GGA-PBE gives a (110) slab of cubic LiNiAl2 in Fm-3m (8.3 Å film) a density of states within about 0.2 eV of the Fermi level of 0.391 states/eV per atom. GGA-PBE gives orthorhombic TiMoCu2 in Pmn2_1 a density of states within about 0.2 eV of the Fermi level of 1.125 states/eV per atom. revPBE predicts that C54 TiSi2 in Fddd has a density of states within about 0.2 eV of the Fermi level of 0.371 states/eV per atom. r²SCAN gives a (100) slab of tetragonal SbSe3 in P4/mmm (8.7 Å film) a density of states within about 0.2 eV of the Fermi level of 0.438 states/eV per atom. PBE+D3(BJ) gives a 2D slab of monoclinic TaMoS4 in Pm (2 layers) a density of states within about 0.2 eV of the Fermi level of 0.438 states/eV per atom. DFT-LDA predicts that a (110) slab of Heusler MnNi2Ge in Fm-3m (4.0 Å film) has a density of states within about 0.2 eV of the Fermi level of 0.662 states/eV per atom, a spin polarisation near the Fermi level of -5.74 % and a largest spin moment on one atom of 4.175 μB. SCAN predicts that 1T-TiSe2 in P-3m1 has a density of states within about 0.2 eV of the Fermi level of 0.240 states/eV per atom and a mean Fermi velocity of 3.975 10⁵ m/s. GGA-PBE gives a (100) slab of orthorhombic TiNbB2 in Pmn2_1 (4.6 Å film) a density of states within about 0.2 eV of the Fermi level of 0.762 states/eV per atom. GGA-PBE predicts that a (11-20) slab of rhombohedral NiPd in R-3m (7.9 Å film) has a density of states within about 0.2 eV of the Fermi level of 1.553 states/eV per atom, a spin polarisation near the Fermi level of -70.14 % and a largest spin moment on one atom of 0.890 μB. vdW-DF-C09 gives a (010) slab of orthorhombic HfVSi4 in Amm2 (8.9 Å film) a density of states within about 0.2 eV of the Fermi level of 0.508 states/eV per atom. DFT-LDA predicts that a (10-10) slab of trigonal MnFeTe2 in P-3m1 (7.0 Å film) has a density of states within about 0.2 eV of the Fermi level of 0.851 states/eV per atom, a spin polarisation near the Fermi level of -36.85 % and a largest spin moment on one atom of 3.249 μB. GGA-PBEsol predicts that HfTiN2 in P-6m2 has a density of states within about 0.2 eV of the Fermi level of 0.267 states/eV per atom, a mean Fermi velocity of 4.252 10⁵ m/s, a shear modulus (Hill average) of 160.7 GPa, a Young's modulus (Hill average) of 405.3 GPa, an elastic constant C11 of 546.3 GPa and an elastic constant C12 of 157.2 GPa.